Calculated properties

compound & space group & case & theory & remark & calculated band gap E$_{g}$ [eV] & experimental value \\
\hline
tetragonal PtS & - & P = 9 GPa & DFT (PBEsol) & - & 0.5 & PtS (tetragonal, B17, P42/mmc): band gap = 0.64 eV (polycrystal, thermal gap, p-type) \\
rhombohedral CsOsF$_{6}$ & R$\bar{3}$m & - & RS-DDH & - & 6.5 & - \\
Hg3ZnS2Te2 & Pmm2 & +1.2% biaxial strain in the (001) plane & hybrid DFT (HSE06) & - & 0.3 & - \\
rhombohedral BaBiO$_{3}$ & R3 & - & RS-DDH & - & 3.4 & - \\
TiRu2Ge & Fm-3m & - & hybrid DFT (HSE06) & - & 0.7 & - \\
cubic AlN & F$\bar{4}$3m & -0.5% [111] uniaxial strain & hybrid DFT (HSE06) & - & 4.6 & unstrained AlN (zincblende, F-43m): band gap = 5.34 eV \\
tetragonal TiNbAs & P4/nmm & - & hybrid DFT (HSE06) & - & 0.0 & - \\
MgCN2 & P63/mmc & -2.4% uniaxial strain along [1-100] & hybrid DFT (HSE06) & - & 4.9 & - \\
CdI2-type HfS$_{2}$ & - & - & hybrid DFT (HSE06) & - & 1.8 & band gap = 1.96 eV (indirect) \\
monoclinic W$_{5}$Nb$_{3}$ & Pm & - & DFT (PBEsol) & - & 0.0 & - \\
O3-NaCoO$_{2}$ & R$\bar{3}$m & - & EV93 & - & 1.2 & - \\
tetragonal Zn$_{5}$Cu$_{4}$ & I4/mmm & P = 16 GPa & DFT (r2SCAN) & - & 0.0 & - \\
tetragonal Ca$_{3}$SbBrCl$_{2}$ & P4/mmm & - & evGW0@PBEsol & - & 3.7 & - \\
B3N2As & C222 & on the lattice of B3N2P & rev-vdW-DF2 & - & 0.5 & - \\
tetragonal MgLa$_{4}$Al & P4/mmm & - & WC & - & 0.0 & - \\
tetragonal AgCu$_{5}$ & P4/mmm & P = 5 GPa & DFT (LDA) & - & 0.0 & - \\
trigonal ordered Hf$_{0.5}$Zr$_{0.25}$Ti$_{0.25}$N & P3m1 & - & SCAN & - & 0.0 & - \\
CoPd2Al3 & P-3m1 & - & DFT (PBEsol) & - & 0.0 & - \\
cubic Ba$_{2}$IrNiO$_{6}$ & Fm$\bar{3}$m & - & hybrid DFT (HSE06) & doubtful & 1.7 & - \\
Ag2ZnGeS2Te2 & Fmm2 & on the lattice of Ag2ZnSnS2Te2 & DFT (PBEsol) & - & 0.0 & - \\
ScPdZnSn & F-43m & - & HSE12s+SOC & - & 0.0 & - \\
hexagonal BaZnGe & P6$_{3}$/mmc & (0001) in-plane biaxial strain of +2.4% & r2SCAN+SOC & - & 0.0 & - \\
Li2Ga2S3Se & C2 & +6.75% shear strain between [001] and [010] & DD-r2SCANH & - & 4.6 & - \\
monoclinic BeZnS$_{2}$ & Cm & - & DD-RSH-CAM & - & 4.8 & - \\